HgMg$_{5}$O$_{6}$ (P-3m1)
functional: HSE06 hybrid DFT
average electron effective mass: 0.66 m0

RuNiBaGe$_{2}$ (F222)
functional: vdW-DF3-opt1
volume: 20.1 Å³/atom

Ba$_{4}$O$_{3}$ (P-43m), +3.6% (111) biaxial strain, out-of-plane dimension fixed
functional: HSE06 hybrid DFT
lowest zone-center optical phonon frequency (negative if imaginary): 80.08 cm⁻¹

AuBa$_{2}$Sb (Amm2)
functional: HSE06 hybrid DFT
remark: doubtful: it includes the strain energy of another functional's geometry
relative energy vs. the Fm-3m polymorph: 60.96 meV per atom

FeC2N2S2 (C2/m)
functional: r²SCAN+rVV10
remark: not the ground state; without LO-TO splitting
highest phonon wavenumber at q = 0 (without LO–TO splitting): 2154 cm⁻¹

InSn (P4/mmm), at 4 GPa
functional: MACE-MPA-0 (machine-learned potential)
remark: doubtful: it relaxed to a cell whose proportions differ from the given one's by over 8%
volume: 25.4 Å³/atom

Cu$_{3}$Co (R-3m)
functional: r2SCAN meta-GGA
volume: 11.3 Å³/atom

fcc calcium (Fm-3m), -1.5% strain applied along the [111] axis
functional: HSEsol
theoretical band gap: 0.00 eV
measured: unstrained Ca (fcc, Fm-3m): band gap = 0 eV (a metal, no gap)

BaMgAu2In2 (P-3m1)
functional: HSE06 hybrid DFT
density of states N(E) averaged over approximately E$_{F}$ ± 0.2 eV: 0.372 states/eV per atom
polycrystalline shear modulus in the Voigt-Reuss-Hill approximation: 17.66 GPa
Young's modulus (Voigt–Reuss–Hill average): 47.70 GPa
second-order elastic constant C$_{11}$: 93.78 GPa
second-order elastic constant C$_{12}$: 68.90 GPa
second-order elastic constant C$_{13}$: 24.14 GPa

MgCa$_{2}$O$_{3}$ (Immm)
functional: DFT (PBEsol)
cell length a: 3.231 Å
length of lattice vector b: 4.657 Å
length of lattice vector c: 9.756 Å
ρ: 3.449 g/cm³
mean NN distance: 2.240 Å

ordered Hg$_{0.75}$Zn$_{0.25}$Se$_{0.25}$Te$_{0.75}$ (Pmm2), biaxial ε$_{∥}$ = +0.8%, (001) plane
functional: Stillinger-Weber (force field)
remark: without LO-TO splitting
highest phonon wavenumber at q = 0 (without LO–TO splitting): 258 cm⁻¹

ordered Zn$_{0.5}$Hg$_{0.5}$S$_{0.25}$Te$_{0.75}$ (R3m)
functional: MACE-MPA-0 (machine-learned potential)
volume: 30.8 Å³/atom

AlZnPdRh (P4mm), +1.5% strain applied along the [110] axis
functional: SOGGA
density of states N(E) averaged over approximately E$_{F}$ ± 0.2 eV: 0.287 states/eV per atom
average electron speed at the Fermi level: 6.170 10⁵ m/s
strain energy: 2.163 meV per atom
longitudinal stress in uniaxial tension (+) or compression (−): 3.591 GPa

NiPd$_{5}$ (P4/mmm)
functional: HSE06 hybrid DFT
remark: doubtful
enthalpy of formation: -0.15 eV/atom

Pd5GaP (P4/mmm)
functional: rev-vdW-DF2
volume: 15.0 Å³/atom

MgLu2C2 (P-3m1)
functional: DFT (PBEsol)
volume: 14.8 Å³/atom

ordered Hg$_{0.25}$Mg$_{0.75}$S$_{0.25}$Te$_{0.75}$ (Amm2)
functional: r2SCAN meta-GGA
lowest zone-center optical phonon frequency (negative if imaginary): 11.14 cm⁻¹

Mo$_{5}$Ti$_{2}$Ta (I4/mmm)
functional: DFT (PBEsol)
theoretical band gap: 0.00 eV

K3NaS2 (P-4m2)
functional: SevenNet-0 (machine-learned potential)
remark: without LO-TO splitting
highest phonon wavenumber at q = 0 (without LO–TO splitting): 184 cm⁻¹

Ni$_{2}$RuW (P4/mmm)
functional: DFT (PBEsol)
speed of sound (shear waves, polycrystal): 3.200 km s⁻¹
Debye temperature from elastic constants: 460.0 K

RhPS (P2$_{1}$3)
functional: PET-OMAD-S (machine-learned potential)
polycrystalline shear modulus in the Voigt-Reuss-Hill approximation: 104.8 GPa
Young's modulus (Voigt–Reuss–Hill average): 259.7 GPa
second-order elastic constant C$_{11}$: 349.0 GPa
second-order elastic constant C$_{12}$: 74.32 GPa
second-order elastic constant C$_{44}$: 87.37 GPa
ν$_{VRH}$: 0.239

W$_{4}$InScCu$_{2}$O$_{16}$ (C2)
functional: DFT (PBEsol)
remark: doubtful
static ε$_{r}$: 21.3

AgTeS (P1)
functional: PET-OMat-S (machine-learned potential)
volume: 27.4 Å³/atom

HfAuAl (F-43m)
functional: rMGGAC
average electron effective mass: 0.35 m0